{"formula": "silicon cluster Si(SiH3)F2-H: Si-H cleavage by aqueous HF with H3O⁺", "case": "3 extra explicit H2O, [preassociated etchant] = 1 M, associative mechanism", "xc": "DLPNO-CCSD(T)/CBS//B3LYP-D4 plus ωB97M-V/SMD solvation", "remark": "this method missed its lab check", "Gibbs free energy of activation ΔG‡ at 25 °C for the greatest climb from the reactants or any previously reached minimum [kJ mol⁻¹]": 73.6, "log10(k_Eyring/s⁻¹) per bond at 25 °C with 1 mol/L pre-associated etchant": -0.1}
{"formula": "aqueous Si(SiH3)3–F + H2O reaction (Si–F cleavage, cluster model of Si following a halogen etch)", "case": "competing associative path, not the lowest found, 6 extra explicit waters, pure water", "xc": "ωB97M-V/SMD//B3LYP-D4", "remark": "this method missed its lab check; rough, as a constrained structure stands in for a saddle", "Gibbs free energy of activation ΔG‡ at 25 °C for the greatest climb from the reactants or any previously reached minimum [kJ mol⁻¹]": 62.3}
{"formula": "Cl⁻ attack on a MoO2(OH)-OMoO2OH cluster representing MoO3 with Mo–O bond rupture in aqueous medium", "case": "3 addl. explicit H2O, 1 M etchant, alt. path (not lowest found), ligand association at the metal first", "xc": "ωB97M-V/C-PCM//B3LYP-D4", "remark": "this method missed its lab check; the metal has fewer neighbors than in many solids, so may react far more easily than its film; the metal may hold too few waters; ωB97M-V's barriers on metals are below measured ones; forms with a further bridge, which can be much lower, were left out", "Gibbs free energy of activation ΔG‡ at 25 °C for the greatest climb from the reactants or any previously reached minimum [kJ mol⁻¹]": 61.5}
{"formula": "aqueous oxidation of a corner Si(OH)-Si linkage in an H-terminated 10-atom Si cluster that represents the (111) surface, by H2O2 in the presence of HCl", "case": "3 more explicit waters, c(etchant) = 1 mol/L, etchant preassembled, oxidation in multiple steps", "xc": "r²SCAN-D4/SMD//B3LYP-D4", "remark": "this method missed its lab check", "Gibbs free energy of activation ΔG‡ at 25 °C for the greatest climb from the reactants or any previously reached minimum [kJ mol⁻¹]": 80.8, "log10(k_Eyring/s⁻¹) per bond at 25 °C with 1 mol/L pre-associated etchant": -1.4}
{"formula": "reaction of HBr with Al(OH)2(H2O)–NHAl(OH)2(H2O) (model compound for AlN) that cleaves the Al–N linkage in aqueous solution", "case": "3 additional explicit water molecules, 1 M preassociated etchant, direct pathway without an adduct, not the lowest pathway found", "xc": "LC-ωPBE-D3(BJ)/SMD//B3LYP-D4", "remark": "this method missed its lab check; the metal has fewer neighbors than in many solids, so may react far more easily than its film; the metal may hold too few waters; ωB97M-V's barriers on metals are below measured ones; forms with a further bridge, which can be much lower, were left out", "Gibbs free energy of activation ΔG‡ at 25 °C for the greatest climb from the reactants or any previously reached minimum [kJ mol⁻¹]": 78.8}
{"formula": "aqueous cleavage of the Si-C bond of SiF3-CH=CH2 (a cluster model of a low-k film, as made or after a plasma) by water", "case": "competing associative path, not the lowest found, 3 extra explicit waters, pure water", "xc": "r²SCAN-D4/SMD//B3LYP-D4", "remark": "this method missed its lab check", "Gibbs free energy of activation ΔG‡ at 25 °C for the greatest climb from the reactants or any previously reached minimum [kJ mol⁻¹]": 96.8}
{"formula": "Ge–O bond breaking by HF(aq) in the oxide of SiGe modeled as a Ge(OH)3-OSiH3 cluster", "case": "1 M etchant, 6 more waters treated explicitly, associative channel", "xc": "r²SCAN-D4/SMD//B3LYP-D4", "remark": "this method missed its lab check", "Gibbs free energy of activation ΔG‡ at 25 °C for the greatest climb from the reactants or any previously reached minimum [kJ mol⁻¹]": 29.7, "decadic logarithm of the Eyring–Polanyi rate per bond in s⁻¹ at 25 °C with etchant at 1 mol dm⁻³": 7.6}
{"formula": "the aqueous cleavage of the W-O bond of WO2(OH)-OWO2OH (a cluster model of WO3) by F⁻", "case": "4 further explicit waters, etchant at 1 mol/L, a path on which the metal first binds the new group", "xc": "ωB97M-V/C-PCM//B3LYP-D4", "remark": "this method missed its lab check; the metal has fewer neighbors than in many solids, so may react far more easily than its film; the metal may hold too few waters; ωB97M-V's barriers on metals are below measured ones; forms with a further bridge, which can be much lower, were left out", "Gibbs free energy of activation ΔG‡ at 25 °C for the greatest climb from the reactants or any previously reached minimum [kJ mol⁻¹]": 56.8, "decadic logarithm of the Eyring–Polanyi rate per bond in s⁻¹ at 25 °C with etchant at 1 mol dm⁻³": 2.8}